Calculated properties

With r2SCAN + Landauer transport, we obtain for interstitial S at the asymmetric 70° grain boundary (10 -6 -4 1)/(8 -6 -2 -9) in hcp Ru (site ranked 2 of 76 from the most stable by a learned potential, 0.99 solute atoms per nm²) (remark: this method missed its lab check on pure metals' clean boundaries; the solute changed the boundary's structure) a ΔRA relative to the clean boundary of 0.033 fΩ m², a Sharvin-corrected specific resistance of 0.793 fΩ m², a 1 − T̄ for electrons incident from the (10 6̄ 4̄ 1) grain (T̄ = mean transmission probability) of 52.7 %, a 1 − T̄ for electrons incident from the (8 6̄ 2̄ 9̄) grain (T̄ = mean transmission probability) of 58.4 % and a Landauer conductance per unit area of 0.7011 ×10¹⁵ S/m².
Calculations on wurtzite GaN with Ca on 25% of the cation sites and Hf on 25% of the cation sites (stress-free, one quasi-random Ga24Ca12Hf12N48 cell, lowest unconstrained path found for polarization reversal in 48 formula units) with GGA-PBEsol (remark: not checked against measurements) yield a ΔEsw (switching barrier) of 41.0 meV per formula unit.
With rev-vdW-DF2//r2SCAN+rVV10, we obtain for the reaction BCl3(g) + H* → BCl2* + HCl(g) (exchange with a surface group; the two bonds swap partners) at a surface Si atom that is rebonded to a step on H-covered Si(001)-2×1 with rebonded SB steps (4.73 nm² cell) (remark: not checked against measurements) a forward reaction barrier from the adsorbed state of 1.31 eV, an apparent barrier referenced to separated reactants of 1.02 eV, a barrier for the back reaction of the adsorbed products of 0.62 eV and a max(Ej − Ei) over all states i and later states j of the reaction path, including the desorbed state of 1.31 eV.
Calculations on an isolated system of one neutral magnesium atom and one neutral silver atom (energies in the center-of-mass system, collision at zero impact parameter, lowest state found) with scalar-relativistic PBE0 (remark: not checked against measurements) yield a minimum internuclear distance at a collision energy of 1000 eV of 0.514 angstrom and a minimum internuclear distance at a collision energy of 3000 eV of 0.3437 angstrom.
With r2SCAN meta-GGA, we obtain for interstitial Cl in amorphous InGaZnO4 (cooled at 270 K/ps) (charge -1, as a chloride ion, with Cl bonded to Zn at 2.39 Å, In at 2.53 Å, Ga at 2.57 Å) (remark: a learned potential made the glass) a highest harmonic vibrational frequency of the defect atoms (host fixed) of 288 cm^-1 and a Bader charge on that Cl atom of -0.65 e.
With RPBE//rev-vdW-DF2, we obtain for Ta(CH₃O)₃(NH)* → Ta(CH₃O)₃N* + H* on the N-terminated ε-TaN(101̄1) surface a reaction barrier measured from the adsorbed reactant of 0.76 eV.
With ωB97M-V//ωB97X-D3(BJ), we obtain for the gas-phase formation of Al(CH₃)ClI and CH₄ from Al(CH₃)₂Cl and HI by protonolysis a molar reaction enthalpy ΔrH at T = 298 K of -140.7 kJ/mol, a reaction Gibbs energy ΔrG at 100 °C and 1 bar of -140.1 kJ/mol, a reaction Gibbs energy ΔrG at 200 °C and 1 bar of -139.9 kJ/mol, a reaction Gibbs energy ΔrG at 300 °C and 1 bar of -139.5 kJ/mol and a reaction Gibbs energy ΔrG at 400 °C and 1 bar of -138.9 kJ/mol.
With ωB97M-V//ωB97X-D3(BJ), we obtain for the gas-phase ion-pair formation e⁻ + B(O)Me → BMe⁺ + O⁻ + e⁻ (remark: not checked against measurements) a thermodynamic threshold energy at 0 K of 16.55 eV.
With ωB97X-D3(BJ), we obtain for gaseous POCl⁺ (doublet, cation of: chlorooxophosphorus) a Hirshfeld charge on P of 0.78 e, a Hirshfeld charge on O of -0.09 e, a Hirshfeld charge on Cl of 0.30 e, an integrated spin density on the P atom (Hirshfeld partitioning) of 0.47, an integrated spin density on the O atom (Hirshfeld partitioning) of 0.31 and an integrated spin density on the Cl atom (Hirshfeld partitioning) of 0.22.
With transition-state theory on rev-vdW-DF2//r2SCAN+rVV10, we obtain for the reaction HfCp(NMe2)3 → C11H22HfN3* + H* (by C-H scission; HfCp(NMe2)3 = (cyclopentadienyl)tris(dimethylamido)hafnium) at a full inhibitor layer of N,N-dimethylaniline (bound by PhNMe2 → C8H10N* + ½ H2; 2.0 per nm²), less one molecule per cell, on clean tungsten (110) surface (in-plane cell area 1.48 nm², pressure of the gas 10 Pa) (remark: not checked against measurements; with estimated vibrations) an activation energy for reaction out of the adsorbed state from the Arrhenius equation at 250 °C of 0.55 eV, a decadic logarithm of the rate coefficient in s⁻¹ for reaction out of the adsorbed state at 250 °C of 7.8, a log kb (base 10, backward reaction, s⁻¹) at 250 °C of 2.0 and a log10 of the reactive sticking probability at 250 °C of 0.0.
Calculations on the homogeneous gas-phase silylation step TiCl₄ + SiHCl₃ → Ti(SiCl₃)Cl₃ + HCl with PW6B95-D3(BJ)//ωB97X-D3(BJ) (remark: not checked against measurements) yield an enthalpy of the singlet transition state relative to the separated reactants at 298 K of 190.9 kJ/mol.
With B2GP-PLYP-D3(BJ)//ωB97X-D3(BJ), we obtain for gaseous WFCl3 (name: trichlorofluorotungsten) (remark: not checked against measurements; spin-contaminated) an E(neutral) − E(anion) with both at the neutral equilibrium geometry of 1.32 eV.
With r2SCAN+rVV10, we obtain for the removal of one surface atom as SF4(g) on monolayer MoS₂ with 5.7 S per nm² replaced by F (A = 1.40 nm² per surface cell) (remark: not checked against measurements; a rebuilt layer, which a real surface needn't reach; an upper bound) an E_rem, lowest value among the sites found, any ligands sourced from the surface of 13.59 eV.
With LAK on r2SCAN geometries, we obtain for an O atom (bonded to 1 In and 2 Ga at 1.85 to 2.20 Å) in amorphous In-Ga-Zn oxide (In:Ga:Zn = 5:1:3) (defect-free, quenched sample 2) (remark: such values missed their lab check; a learned potential made the glass) a ¹⁷O NMR quadrupolar coupling parameter C_Q of 4.59 MHz.
With r2SCAN meta-GGA, we obtain for interfacial Mo at coincident Ru(0001)/TaN(0001) (WC type, Ta-terminated) (1 solute per 1.01 nm², 16:13 surface unit cell match, twist angle 13.9°, TaN strain 2.2% and 2.2%) (remark: not checked against measurements; an idealized interface, with no sites tried inside the TaN; the host has moments that may be an artifact; the conductor would break within itself first) a solute free-surface segregation energy, Ru fracture surface vs bulk Ru substitutional site (negative if favourable) of -0.44 eV.
With optB88-vdW//r2SCAN+rVV10, we obtain for the reaction O-H* + MoOCl4 → O-MoOCl3* + HCl at a full inhibitor layer of acetic acid (bound by AcOH + OH* → C2H3O2* + H2O; 3.4 per nm²), less one molecule per cell, on a-SiO₂ (4.1 OH/nm²) (slab cell with a surface area of 1.45 nm²) (remark: not checked against measurements; one patch of a glass that a learned potential made; the slab has a lower form) a transition-state energy referenced to the reactants at infinite separation of 0.06 eV, a transition-state energy relative to the adsorbed state of 1.07 eV, a shift of the transition-state energy by the inhibitor, inhibited less uninhibited surface, each at its best site of 0.48 eV, a ΔE, separated reactants → adsorbed products of -0.71 eV and a reaction energy from the separated reactants to the separated products of -0.39 eV.
Calculations on perovskite SrHfO₃ with 1 Sc substituting for Hf and 1 H interstitial per 8 formula units (lowest-energy configuration found, zero stress, space group P1, pseudocubic axes a ≤ b ≤ c, single-domain response at 0 K and constant strain) with GGA-PBEsol (remark: not checked against measurements) yield an εr along c between E = −1 and +1 MV/cm of 31.2, a Pc(Ec = 1 MV/cm) − Pc(0) for a field along c of 2.67 μC/cm2 and an ESD at 1 MV/cm along c of 1.33 J/cm³.
Calculations on an O atom (bonded to 3 Ga; 3.01 Å from the defect) at interstitial H (charge -1; as H on metal; nearest metals Ga at 1.5 Å, Ga at 2.7 Å, In at 2.8 Å, Ga at 3.0 Å and Ga at 3.0 Å) in non-crystalline In–Ga–Zn oxide with [In]:[Ga]:[Zn] = 1:2:1 with LAK on r2SCAN geometries (remark: such values missed their lab check; a learned potential made the glass; usually not the lowest form at this charge; includes a lasting rearrangement of the glass) yield a ¹⁷O NMR quadrupolar coupling parameter C_Q of 5.56 MHz.
With RPBE on r2SCAN+rVV10 geometries, we obtain for single Pt atom on freestanding 1T-HfSe₂ monolayer with two Se vacancies at nearest sites on opposite faces (remark: the same calculation in r2SCAN+rVV10 missed its lab check; the empty opening is metastable) an E_sheet + E_free atom − E_sheet+atom at the most stable site of 6.48 eV and a lowest-energy-site energy with respect to an adatom on the pristine monolayer of -2.79 eV.
With PBE0-D3(BJ)/SMD//B3LYP-D4 with no outer waters, we obtain for the aqueous conversion of [VOCl2(OH)(H2O)]⁻ (distorted trigonal bipyramidal, doublet) to [VOCl2(OH)]⁻ (tetrahedral, doublet) (atom balance closed with H2O(liq)) (remark: not checked against measurements) a ΔG° at 25 °C of 12.1 kJ/mol.
With r2SCAN+rVV10, we obtain for the Cl adatom on free-standing monolayer SnSe (puckered) (remark: one charge is never the lowest in HSE06 (negative U); such values missed their lab check) a donor level (+1/0) above Ev of 0.20 eV, a donor ionization energy (+1/0) of 1.19 eV, a (+1/0) transition level referenced to vacuum of -4.45 eV, an acceptor ionization energy (0/-1) of 0.36 eV, an acceptor level (0/-1) below Ec of 1.03 eV and a (0/-1) transition level referenced to vacuum of -4.30 eV.
With r2SCAN+rVV10, we obtain for a single Pd adatom on Pt(110) (remark: this method missed its lab check on metal adatoms; the slab's magnetism may be an artefact) a ΔE_ads from the free atom (negative = exothermic) of -4.496 eV.
With r2SCAN on r2SCAN+rVV10 geometries, we obtain for the reaction Si-O + H2 → Si-H + H-O of one molecule with one Si-O bond in a-SiOCN containing 11 at.% H (Si₄₀O₄₀N₁₈C₁₀H₁₄ cell) (at one 1.66 Å bond picked for a low product, with the attacked Si bonded to 2 O, 1 N and 1 C, and the leaving O to 2 Si at an angle of 172° to the bond) (remark: barely checked against measurements; the glass is a bond-switching model; probably about 0.2 eV too low, to judge by coupled cluster on molecules) an energy of the transition state with respect to the separated reactants (free molecule and glass) of 2.26 eV and an activation barrier ΔE‡ referenced to the molecule's most stable precursor state at the bond of 2.12 eV.
With scalar-relativistic ωB97M-V, we obtain for an isolated system of one neutral calcium atom and one neutral xenon atom (unrestricted formalism, lowest electronic state obtained) (remark: unlike r2SCAN's) a Nα − Nβ at R = 1.2 Å of 2 and a Nα − Nβ at R = 1.3 Å of 2.